LAK on r2SCAN geometries run on InGaZnO4 in the amorphous phase, O atom (bonded to 1 In, 1 Ga and 1 Zn; 3.10 Å from the defect) at an O vacancy (charge 0; the missing O was bonded to 2 Ga and 1 Zn; nearest metals Ga at 1.3 Å, Zn at 1.9 Å, Ga at 2.5 Å, Ga at 3.1 Å and Zn at 3.4 Å) (remark: such values missed their lab check; a learned potential made the glass) finished: NQCC C_Q for ¹⁷O = 3.95 MHz